Calculated properties

cleavage of the In–O bond by aqueous OH⁻ in the InF$_{2}$(H$_{2}$O)-OIn(OH)$_{2}$(H$_{2}$O) cluster model of In$_{2}$O$_{3}$, reactants plus 3 explicit H2O, etchant conc. 1 M, hydrolysis route by ωB97M-V/SMD//B3LYP-D4 (remark: this method missed its lab check; the metal has fewer neighbors than in many solids, so may react far more easily than its film; the metal may hold too few waters; ωB97M-V's barriers on metals are below measured ones; forms with a further bridge, which can be much lower, were left out) => in vacuo electronic energy contribution to the free energy of activation at 25 °C 17.1 kJ/mol, implicit solvation contribution to the free energy barrier at 25 °C 27.4 kJ/mol, ΔZPVE term in ΔG‡ (25 °C) -1.9 kJ/mol, thermal correction to ΔH‡ at 25 °C (ZPE not included) -2.4 kJ/mol, −TΔS‡ at 25 °C 4.0 kJ/mol
clean ruthenium (0001) surface, reaction RuCp2 → C10H9Ru* + H* (by C-H scission; RuCp2 = bis(cyclopentadienyl)ruthenium) at a full inhibitor layer of trimethoxy(propyl)silane (bound by Si(nPr)(OMe)3 → SiC6H15O3* + ½ H2; 1.9 per nm²), simulation cell cross-section 1.57 nm² by r²SCAN+rVV10 (remark: not checked against measurements; the inhibitors move aside, over an unknown barrier) => transition-state energy relative to the separated reactants 0.27 eV, activation energy from the adsorbed state 1.00 eV, TS energy on the inhibited surface relative to that on the uninhibited surface, each at its best site 2.35 eV, ΔE, separated reactants → adsorbed products -0.39 eV
amorphous In-Zn oxide (In:Zn = 1:5), O atom (neighbours Zn at 1.91 Å (which has 4 O), Zn at 1.91 Å (4 O), In at 2.07 Å (6 O); H at 2.29 Å; 2.29 Å from the defect) at interstitial H (charge 0; as H on metal; nearest metals Zn at 1.8 Å, In at 2.0 Å, Zn at 2.8 Å, Zn at 2.9 Å and Zn at 3.0 Å) by r2SCAN (remark: a learned potential made the glass; the structure isn't a minimum in HSE06; this form is never the stable one in HSE06) => s-orbital spin population in the atom's PAW sphere 0.005 electrons, p spin population ρ$_{p}$ inside the atom's PAW sphere 0.117 electrons
reaction Ir(acac)(CO)* → Ir(CO)* + acac* on Si-terminated IrSi(011) (axes b < a < c), acac: acetylacetonate by RPBE//rev-vdW-DF2 (remark: this method puts whole depositions too far uphill) => reaction energy with each species adsorbed separately 0.18 eV
L12 Al3Li(111) under a thin melt-quenched TiN layer, 43×10¹⁴ atoms/cm² in the layer, 2-sample average, 111 Å² lateral cell by r2SCAN (remark: not checked against measurements; a learned potential made the layer; so thin a layer can crystallize, which makes the result depend on the cell) => k∥-conserving fraction of electron reflection 0.38, R$_{inter}$ (fraction of electrons reflected into another band) 0.51
H$_{3}$O⁺-mediated Ga–As bond hydrolysis in Ga(OH)$_{2}$(H$_{2}$O)–AsH$_{2}$ (GaAs cluster model) in aqueous solution, reactants plus 2 explicit H2O, etchant conc. 1 M, hydrolysis route by ωB97M-V/C-PCM//B3LYP-D4 (remark: this method missed its lab check; includes the metal's uptake of water; the metal may hold too few waters) => Gibbs free energy of association of the separated reactants into the reactant complex at 25 °C -34.2 kJ/mol, Gibbs energy of the first transition state relative to the separated reactants (3 H transfers, 25 °C) 52.9 kJ/mol, G(intermediate) − G(separated reactants) at 25 °C (bond intact, no new metal-bound group other than water) 23.6 kJ/mol, Gibbs free energy of the product complex relative to the separated reactants at 25 °C 7.1 kJ/mol
amorphous Al$_{2}$O$_{3}$ with 7.2 OH/nm², reaction [C5H9O2]* + MoO2Cl2 → Cl* + [C5H9O2]MoO2Cl at a full inhibitor layer of pivalic acid (bound by tBuCOOH + OH* → C5H9O2* + H2O; 3.6 per nm²), less one molecule per cell,, 1.11 nm² supercell, gas pressure 10 Pa by transition-state theory on HSE06-D3(BJ)//r²SCAN+rVV10 (remark: not checked against measurements; from a constrained structure, not a true saddle; one patch of a glass that a learned potential made; the products lie above the transition state; the slab has a lower form; with estimated vibrations) => log10 of the forward rate constant from the adsorbed state (s⁻¹) at 400 °C -2.2
cubic carbon [Fd-3m, #227], native C interstitial ($\mathrm{C_{i}}$), lowest formation energy configuration for each q by r2SCAN => relaxation volume in charge state +1 with the Fermi level at the valence band maximum 10.7 Å3, relaxation volume of the defect with charge +1, electron chemical potential at the CBM 11.5 Å3, biaxial strain coefficient of the defect formation energy ((001) plane, tensile positive), lowest value over all orientations, charge state +1, Fermi energy at the valence-band edge -783 meV/%, upper bound over defect orientations of the formation energy change per unit tensile biaxial strain in the (001) plane, charge +1, Fermi level at VBM -232 meV/%, minimum ∂E$_{form}$/∂ε over orientations, uniaxial tension along [110] with lateral relaxation, charge state +1, Fermi level at E$_{v}$ -386 meV/%, max ∂E$_{form}$/∂ε for [110] uniaxial stress, tension positive, maximum taken over orientations, charge state q = +1, ε$_{F}$ = VBM -115 meV/%
m-zirconium oxide, Zr-site vacancy ($\mathrm{V_{Zr}}$), spin state with total moment 1 μB for defect charge -3 and 0 μB for defect charge -4 by HSE06 (remark: one charge is never the lowest (negative U); the carrier changes its orbital on the way; the host also self-traps holes; from an extrapolated curve; such barriers missed their lab check, and real ones can be far lower) => classical barrier for hole capture at charge state -4 (configuration-coordinate diagram) 0.02 eV
amorphous In-Ga-Zn-O (In:Ga:Zn = 2:3:1), In atom (bonded to 5 O at 2.08 to 2.22 Å), sample 1, generated by quenching, no defect introduced by LAK on r²SCAN geometries (remark: such values missed their lab check, which had only other elements; a learned potential made the glass) => nuclear quadrupole interaction constant C_Q(¹¹⁵In) 184 MHz
interfacial W at coincident Mo(110)/3C-SiC(111) (Si-terminated), solute coverage 1 atom per 0.84 nm², 6:5 coincidence cell, 19.5° rotation, SiC strained 2.3% and 0.2% by RPBE (remark: not checked against measurements; an idealized interface, with no sites tried inside the SiC) => lowest segregation energy, referenced to a substitutional site in bulk Mo (negative values favour segregation) 0.00 eV
diamond cubic elemental silicon, substitutional B impurity next to a F interstitial ($\mathrm{B_{Si}}$–$\mathrm{F_{i}}$), charge 0, C1 but nearly Cs symmetry, local vibrational mode: the 4th highest of 4, shared by the defect's B and F by r2SCAN => fraction of the mode's kinetic energy localized on the defect's F atom 0.60, fraction of the mode's kinetic energy localized on the defect's B atom 0.17, fraction of the mode's kinetic energy on a Si atom 1.74 Å from the defect's F atom 0.10, fraction of the mode's kinetic energy on a Si atom 2.08 Å from the defect's B atom 0.04, fraction of the mode's kinetic energy on a Si atom 1.77 Å from the defect's F atom 0.03, vibration angle of the defect's F atom from a ⟨111⟩ direction 0 °
Mo(OH)Cl$_{2}$* dissociation to Mo(OH)Cl* and Cl* on the Mo/N termination of β-Mo$_{2}$N(001) by rev-vdW-DF2 (remark: this method puts whole depositions too far uphill) => reaction energy with each species adsorbed separately -0.21 eV
aqueous-phase Ge–H bond cleavage by H2O in a Ge(GeH$_{3}$)$_{3}$–H cluster representing germanium, direct mechanism in pure water, no adduct, 3 extra explicit H2O by ωB97M-V/C-PCM//B3LYP-D4 (remark: this method missed its lab check) => Gibbs free energy of association of the separated reactants into the reactant complex at 25 °C 35.5 kJ/mol, ΔG(separated reactants → TS) at 25 °C for Ge–H rupture accompanied by Ge–O formation and 4 H transfers 211.3 kJ/mol, Gibbs free energy of the product complex relative to the separated reactants at 25 °C 29.3 kJ/mol
3R-molybdenum(IV) sulfide [R3m, #160], Al interstitial ($\mathrm{Al_{i}}$) by r²SCAN+rVV10 with HSE06 band edges (remark: a lower state may be missing; such peaks were too low in GaN) => vertical emission energy for radiative electron capture by the +2 state 0.88 eV
the gas-phase reaction ScEt3 + H2O → ScEt2(OH) + C2H6 by r²SCAN-D4//PBE0-D3(BJ) (remark: not checked against measurements; the reactants first form a complex; the barrier from the reactants' complex may be much higher) => Δ‡H (one step, 298 K, from separated reactants) -84.7 kJ/mol